First-principles data

| Crystal | Space group | Method | Result |
|---|---|---|---|
| HfP2O6Cl2 | P-3m1, no. 164 | SCAN+rVV10 | formation energy -2.62 eV per atom |
| La4Al3InSe8 | Cm | PET-OMat-S (machine-learned potential) | cell volume per atom 25.6 Å³/atom |